Calculated properties

PBEsol predicts that Mn5Ga2Si [I4/mmm] (remark: doubtful: the cells may be in different spin or electronic states, so their differences needn't come from the stated change) has a density of states N(E) averaged over approximately EF ± 0.4 eV of 0.708 states/eV per atom and a largest on-site spin moment of 2.483 μ_B.
GFN1-xTB (tight binding) gives PbGe11Si2 [R3m] a density of states N(E) averaged over approximately EF ± 0.4 eV of 0.111 states/eV per atom.